First-principles data

Calculations on Zr2BP in Cmcm with PET-OMat-S (machine-learned potential) yield a softest optical mode frequency at q = 0 (negative if unstable) of 63.02 cm-1.
Calculations on C$_5$H$_5$NO$_3$S in P2$_1$/c, #14 with r2SCAN+D3(BJ) yield a softest optical mode frequency at q = 0 (negative if unstable) of 19.55 cm-1.
Calculations on WMoSi$_4$C$_6$ in P3m1, #156 with SevenNet-0 (machine-learned potential) yield a softest optical mode frequency at q = 0 (negative if unstable) of 52.62 cm-1.
With EAM (force field), we obtain for Pt$_3$Au$_5$ in Cmmm, #65 (remark: doubtful: it relaxed to a cell whose proportions differ from the given one's by over 8%) a softest optical mode frequency at q = 0 (negative if unstable) of 47.96 cm-1.
With PET-OMat-S (machine-learned potential), we obtain for La$_2$Al in Pnma, #62 a softest optical mode frequency at q = 0 (negative if unstable) of 35.33 cm-1.
Calculations on FePd$_2$Ga in P4/mmm, #123 with PBEsol yield a softest optical mode frequency at q = 0 (negative if unstable) of 91.65 cm-1.
With PET-OMAD-S (machine-learned potential), we obtain for Cu$_2$Ag$_3$Sn in Cmmm, #65 (remark: doubtful: it relaxed to a cell whose proportions differ from the given one's by over 8%) a softest optical mode frequency at q = 0 (negative if unstable) of 78.56 cm-1.
Calculations on zinc-blende Si$_{0.5}$Sn$_{0.5}$ (-0.75% (111) biaxial strain) with r2SCAN yield a softest optical mode frequency at q = 0 (negative if unstable) of 351.3 cm-1.
With PET-OMat-S (machine-learned potential), we obtain for Y3Ru2Pb in P4/mmm a softest optical mode frequency at q = 0 (negative if unstable) of 51.50 cm-1.
With BEEF-vdW, we obtain for ScTiRuIn in P4mm, #99 a softest optical mode frequency at q = 0 (negative if unstable) of 101.7 cm-1.
With PBEsol, we obtain for Rh3IrAl4 in P4/mmm a softest optical mode frequency at q = 0 (negative if unstable) of 85.18 cm-1.
Calculations on Ba$_2$CuO$_2$F in R$\bar{3}$m, #166 with SevenNet-0 (machine-learned potential) yield a softest optical mode frequency at q = 0 (negative if unstable) of 42.17 cm-1.
With PET-OMat-S (machine-learned potential), we obtain for MgCeRu$_2$P$_2$ in P$\bar{3}$m1, #164 a softest optical mode frequency at q = 0 (negative if unstable) of 96.36 cm-1.
Calculations on LaFeCuAl$_5$ in Imm2, #44 with PBEsol yield a softest optical mode frequency at q = 0 (negative if unstable) of 94.79 cm-1.
With PET-MAD-S 1.6 (machine-learned potential), we obtain for PdAuCu$_3$ in C2/c, #15 a softest optical mode frequency at q = 0 (negative if unstable) of 55.95 cm-1.
With PBEsol, we obtain for 2H delafossite CuGaO$_2$ (+1% uniaxial strain parallel to [0001]) a softest optical mode frequency at q = 0 (negative if unstable) of 57.55 cm-1, an average electronic part of the relative permittivity of 5.974 and a mean long-wavelength refractive index of 2.444.